Computed values

ZrSiC2 [R3m, No. 160], uniaxial [0001] strain of -0.8% by DFT-PBE => hole mass (harmonic mean over directions) 0.773 m_e, energy relative to the unstrained cell 0.825 meV/atom, uniaxial stress, positive in tension -2.462 GPa
Ga2AsBr [R3m], +1% biaxial strain in the (0001) plane, other dimensions held by rev-vdW-DF2 => computed band gap 1.10 eV
Sc4InAlN6 [Cm], +3.6% shear strain between [100] and [010] by DFT-PBEsol => mean distance to the nearest neighbour 2.147 Å, shortest distance from In to its first shell of neighbours 2.212 Å, longest distance from In to its first shell of neighbours 2.348 Å
GeSe, sheet by DFT-PBE => ionization energy 4.52 eV
SnSi3C4 [P-43m, No. 215], under uniaxial strain of -3.6% in the [111] direction, other dimensions fixed by DFT (r2SCAN) => lowest optical phonon at the zone centre (negative if imaginary) 229.1 cm⁻¹, mean electronic relative permittivity 7.280, long-wavelength refractive index (mean over directions) 2.698
In-Sn compound InSn3 [Fm-3m, No. 225] by r2SCAN+rVV10 (remark: doubtful) => mean Fermi velocity 11.00 10⁵ m/s
titanium palladium sulfide TiPdS4 [P2/m, No. 10] by rVV10 => formation energy -0.82 eV per atom
strontium hafnium tin oxide Sr2HfSnO6 [C2/m, No. 12], biaxially strained by -1% in the (001) plane by AM05 => energy relative to the unstrained cell 2.598 meV/atom, mean in-plane stress, positive in tension -2.906 GPa
magnesium mercury telluride MgHg4Te5 [I-4m2, No. 119] by PET-OMat-S (machine-learned potential) => volume 36.5 Å³ per atom
molybdenum telluride MoTe2, sheet by hybrid DFT (HSE06) => ionization energy 5.22 eV
Cs2ReCl6 [Fm-3m] by DFT-PBEsol => formation energy -1.39 eV per atom
Pd-Ni compound Pd4Ni3 [R-3m, No. 166], biaxially strained by +3% in the (0001) plane, cell otherwise fixed by DFT-PBEsol => magnetic moment 0.51 μB per atom
ZnCO3 [R-3c, No. 167], keeping the CdCO3 lattice by DFT (LDA) => computed band gap 2.54 eV
Ir2CoNiAl4 [P4/mmm] by DFT-PBEsol => magnetic moment 0.04 μB per atom
PdCo3GeSi3 [R3, No. 146], biaxially strained by +2% in the (0001) plane, cell otherwise fixed by PET-MAD-S 1.6 (machine-learned potential) => energy relative to the unstrained cell 9.513 meV/atom, mean in-plane stress, positive in tension 6.078 GPa
ZrTi3Si3Ge [Pm], -2.25% biaxial strain in the (001) plane by PET-OMat-S (machine-learned potential) => volume 15.6 Å³ per atom